DFT results

Calculations on amorphous Mg0.54La0.46 with DFT (r2SCAN) (remark: a learned potential made the glass) yield a Young's modulus of 29.846 GPa.

Calculations on amorphous Fe0.75B0.18W0.07 with DFT (r2SCAN) (remark: a learned potential made the glass) yield a Young's modulus of 168.572 GPa.

Calculations on amorphous Cu0.58Mo0.42 with DFT (r2SCAN) (remark: a learned potential made the glass) yield a Young's modulus of 107.734 GPa.

With DFT (r2SCAN), we obtain for amorphous W78Al22 (remark: a learned potential made the glass) a Young's modulus of 194.876 GPa.

With DFT (r2SCAN), we obtain for amorphous Fe0.62B0.31C0.07 (remark: a learned potential made the glass) a Young's modulus of 188.083 GPa.

Calculations on amorphous Zr0.61Ta0.25Cu0.14 with DFT (r2SCAN) (remark: a learned potential made the glass) yield a Young's modulus of 65.464 GPa.

Calculations on amorphous Ti59Zn41 with DFT (r2SCAN) (remark: a learned potential made the glass) yield a Young's modulus of 91.060 GPa.

With DFT (r2SCAN), we obtain for amorphous Ni0.41Cu0.24Al0.23P0.12 (remark: a learned potential made the glass; the density missed its lab check) a Young's modulus of 113.971 GPa.

With DFT (r2SCAN), we obtain for amorphous Fe0.69P0.24B0.07 (remark: a learned potential made the glass) a Young's modulus of 130.092 GPa.

With DFT (r2SCAN), we obtain for amorphous Cu0.55Zr0.45 (remark: a learned potential made the glass; the density missed its lab check) a Young's modulus of 72.585 GPa, a mean coordination by solid-angle shells of 12.067 and a mean bond length by solid-angle shells of 2.869 Å.

With DFT (r2SCAN), we obtain for amorphous Ni0.56Y0.36Si0.08 (remark: a learned potential made the glass; the density missed its lab check) a Young's modulus of 63.826 GPa, a mean coordination by solid-angle shells of 11.307 and a mean bond length by solid-angle shells of 2.865 Å.

Calculations on amorphous Ni67Si19Ir14 with DFT (r2SCAN) (remark: a learned potential made the glass) yield a Young's modulus of 130.171 GPa.